Computed values

| Formula | Symmetry | Functional | Gap slope with pressure [meV/GPa] | Calculated gap slope with log volume [eV] | Calculated least direct gap slope with log volume [eV] | Hydrostatic bulk modulus [GPa] |
|---|---|---|---|---|---|---|
| Mo₃WTe₄Se₄ | P3m1 | r²SCAN+rVV10 | 40.0 | -1.46 | -1.46 | 36.4 |